First-principles data

Na3GdBr6 (sodium gadolinium bromide) (R3, rhombohedral) (+1.5% uniaxial deformation along [0001]) was studied in PBE, where its magnetic moment per atom equals 0.7 μB/atom.
3C-SiC (F-43m) (+1.5% biaxial strain in the (111) plane) was studied in EDIP (force field), where its energy difference ΔE with respect to the unstrained lattice equals 7.262 meV/atom and its average in-plane stress (tensile positive) equals 7.337 GPa.